Computed values

H-terminated Si(110) (apart from the reaction site), band of the Si-H stretch of SiH bonded to three Si (one mode per cell) at the reacting site before the step SiH2Cl* → SiH* + HCl(g) (at two bonded surface atoms (Ge-SiH2Cl and Ge-H)), 1.3 nm² cell | PBEsol | harmonic vibrational frequency 2052 cm^-1
amorphous SiO2 with 4.1 OH per nm², band of the antisymmetric C-H stretch of CH3 bonded to N (the lower in wavenumber of 2 such; 3 modes per cell) at the reacting site before the step O-H* + O-Hf(NEtMe)3* → (O)2Hf(NEtMe)2* + HNEtMe (earlier: Hf(NEtMe)4 binds at O-H and loses NEtMe as HNEtMe), 1.5 nm² cell | rev-vdW-DF2 (remark: such values missed their lab check in r2SCAN+rVV10; one small patch, and a learned potential made the glass) | intensity-weighted average harmonic wavenumber 2919 cm^-1